Simulation summary

1. ZrHfO (space group #156), applied [0001]–[1-100] shear of +1.2%: r2SCAN density of states within about 0.2 eV of the Fermi level 0.247 states/eV per atom, mean Fermi velocity 6.195 10⁵ m/s, Drude plasma energy (mean over directions) 4.218 eV, resistivity times mean free path, ρλ (mean over directions) 18.82 10⁻¹⁶ Ω m², energy relative to the unstrained cell 0.793 meV/atom, shear stress 1.343 GPa
2. Al2GaAs3 (space group #156), (11-20) biaxial strain, ε_∥ = +2.4%, ε_⊥ = 0: LDA energy relative to the unstrained cell 13.68 meV/atom, mean in-plane stress, positive in tension 3.952 GPa
3. SnZn2SiN4 (space group #82), +2% (001) biaxial strain: PBEsol energy relative to the unstrained cell 5.917 meV/atom, mean in-plane stress, positive in tension 3.963 GPa
4. YInO3 (space group Pnma), +3% biaxial strain in the (001) plane, other dimensions held: DSH+SOC computed smallest direct gap 4.906 eV
5. AlB2 (space group #191), ε_[0001] = -1%, uniaxial: HSE06 density of states within about 0.2 eV of the Fermi level 0.105 states/eV per atom, energy relative to the unstrained cell 1.340 meV/atom, uniaxial stress, positive in tension -4.653 GPa
6. Al4N3P (space group P3m1), at 12 GPa: r2SCAN+rVV10 density of states within about 0.2 eV of the Fermi level 0.043 states/eV per atom
7. AlInCaF6 (space group #149): PBEsol volume 17 Å³/atom
8. AlGa2ScN4 (space group #115): LDA hole mass (harmonic mean over directions) 0.920 m_e
9. Hg2AgBSe2S2 (space group #31): PBEsol lowest optical phonon at the zone centre (negative if imaginary) 13.93 cm⁻¹
10. SrCs2F4 (space group #139), -1% (001) biaxial strain: r2SCAN volume 24 Å³/atom
11. SrPbHf2S2O4 (space group Cm): LDA (remark: doubtful: it includes the strain energy of another functional's geometry) formation energy -2.7 eV/atom
12. Mg3BN3 (space group P4/mmm), -3% biaxial strain in the (001) plane: r2SCAN lattice constant a 2.985 Å, lattice constant c 7.935 Å, density 2.954 g/cm³, mean distance to the nearest neighbour 1.748 Å, shortest distance from N to its first shell of neighbours 1.337 Å, longest distance from N to its first shell of neighbours 2.110 Å [experiment: Mg3BN3 (hexagonal, Mg3BN3(I), low-pressure phase, P63/mmc): density 2.4 g/cm³ (calculated from lattice parameters)]
13. wurtzite CdSe (space group P63mc), +2% biaxial strain in the (10-10) plane: r2SCAN energy relative to the unstrained cell 4.973 meV/atom, mean in-plane stress, positive in tension 1.381 GPa
14. RhNiMo2 (space group #65): r2SCAN resistivity at 300 K 17 μΩ cm
15. Sn3RhCa (space group #107): HSE06 (remark: doubtful: it includes the strain energy of another functional's geometry) formation energy -0.5 eV/atom
16. Mg2Si (space group #225): B3LYP computed band gap 1.3 eV [experiment: band gap 0.77 eV (antifluorite, 0 K)]